Calculated properties

Calculations on Au6HfIn6Zr3 in I-42m (-2.4% biaxial strain in the (001) plane, other dimensions held) with r2SCAN yield a density of states within about 0.4 eV of the Fermi energy of 0.567 states/eV per atom and a mean in-plane stress σ_∥ (positive = tensile) of -7.326 GPa.
Calculations on As2CdFeNa2 in P-4m2 (spins alternating (001) planes) with PBEsol yield a unit cell dimension a of 4.151 angstrom, a lattice constant c of 7.195 angstrom, a ρ_calc of 4.878 g/cm^3 and an average nearest-neighbor distance ⟨d_NN⟩ of 2.765 angstrom.